Calculated properties

[DFT (LDA)] Zn3Al (P4/mmm): density of states within about 0.4 eV of the Fermi energy = 0.311 states/eV per atom
[DFT (LDA)] Ir4Zn3Si (I4/mmm), neutral Ir-on-Zn antisite (14-fold site), 32-atom cell: density of states within about 0.4 eV of the Fermi energy = 0.361 states/eV per atom
[optPBE-vdW] Os3 Pu5 (C2/c, monoclinic), Hf_{Pu} (6-fold site), 1 out of 20: density of states within about 0.4 eV of the Fermi energy = 2.699 states/eV per atom, electron spin polarization in an energy window around E_F = 74.26 %, total magnetization of the cell = 90.9 μB, maximum atom-resolved spin moment = 4.931 μB
[rev-vdW-DF2] 4H-NbSe2 (P-6m2), Sn substituting for Nb (site 1 of 3), 1 in 16 (remark: doubtful: the cells may differ in a second way, such as a distortion that only some of them made, so their differences needn't come from the stated change): density of states within about 0.4 eV of the Fermi energy = 0.694 states/eV per atom
[DFT (PBEsol)] Ga3 Mg3 Pd1 Pt2 (P31m, trigonal), neutral V_{Ga}, 27-site supercell: density of states within about 0.4 eV of the Fermi energy = 0.343 states/eV per atom
[optB88-vdW] F5 O1 Ti2 (Imm2, orthorhombic): density of states within about 0.4 eV of the Fermi energy = 0.440 states/eV per atom, electron spin polarization in an energy window around E_F = 60.54 %, maximum atom-resolved spin moment = 0.475 μB
[DFT (PBEsol)] Au2 Co1 Cu1 Sn4 (P3m1, trigonal), neutral Cu_{Au} (next to 1 Au, 1 Cu and 6 Sn), 32-site supercell: density of states within about 0.4 eV of the Fermi energy = 0.486 states/eV per atom
[r²SCAN+SOC] S2 Se2 Sn1 Ti1 (Cm, monoclinic), As_{S} (site 3 of 3), 1 out of 12: density of states within about 0.4 eV of the Fermi energy = 0.280 states/eV per atom
[hybrid DFT (HSE06)] ordered Zr0.5Ti0.5Te2 (P2/m, monoclinic), Sc_{Zr}, 1 out of 4: density of states within about 0.4 eV of the Fermi energy = 0.172 states/eV per atom
[hybrid DFT (HSE06)] Ba4 Bi1 Se2 (I4_1/amd, tetragonal), Zr_{Ba}, 1 out of 16: density of states within about 0.4 eV of the Fermi energy = 0.549 states/eV per atom
[DFT (r2SCAN)] Al5 P1 Ru6 (C2/m, monoclinic): density of states within about 0.4 eV of the Fermi energy = 0.549 states/eV per atom
[rev-vdW-DF2] SrZn2Al6 (P4/mmm) (remark: doubtful): density of states within about 0.4 eV of the Fermi energy = 0.403 states/eV per atom